DFT results

- a-InGaZnO4 cooled at a rate of 3 × 10¹² K/s, O atom (bonded to 1 In, 1 Ga and 1 Zn; 3.31 Å from the defect) at interstitial H (charge -1; as H on metal; nearest metals Zn at 1.6 Å, Zn at 1.8 Å, Ga at 3.0 Å, Zn at 3.4 Å and Zn at 3.4 Å): LAK on r²SCAN geometries (remark: such values missed their lab check; a learned potential made the glass; usually not the lowest form at this charge; includes a lasting rearrangement of the glass) C_Q(¹⁷O) 4.09 MHz
- amorphous In-Ga-Zn oxide (In:Ga:Zn = 4:2:3), O atom (bonded to 2 In and 2 Zn at 1.98 to 2.16 Å), defect-free, quenched sample 2: LAK on r²SCAN geometries (remark: such values missed their lab check; a learned potential made the glass) C_Q(¹⁷O) 2.39 MHz
- amorphous oxide with a metal composition of In:Ga:Zn = 2:1:1, O atom (bonded to 2 In and 1 Ga at 1.82 to 2.17 Å) (the higher in coupling of 2 such), non-defective cell, melt-quench realization 5: r²SCAN with semicore states (remark: such values missed their lab check; a learned potential made the glass) C_Q(¹⁷O) 4.93 MHz
- amorphous In-Ga-Zn oxide (In:Ga:Zn = 3:1:2), O atom (bonded to 4 In; 2.94 Å from the defect) at an O vacancy (charge 0; the missing O was bonded to 2 In and 1 Ga; nearest metals In at 1.7 Å, In at 1.9 Å, Ga at 2.3 Å, In at 3.3 Å and In at 3.7 Å): r²SCAN (remark: such values missed their lab check; a learned potential made the glass; it may ionize in a larger cell; the sign means little, as η is near 1) C_Q(¹⁷O) 1.91 MHz, EFG asymmetry parameter η 1